Sn3SbTe2 (Pnma)
functional: r²SCAN+rVV10
E_form: -0.17 eV per atom

Y2CuS (Cmcm)
functional: r2SCAN
E_form: -1.28 eV per atom

CaF2-type PtAl2, (211) surface
functional: r2SCAN
surface energy γ: 1.63 J/m2

Ti2Ni (Fd-3m), (111) surface
functional: r2SCAN
surface energy γ: 2.15 J/m2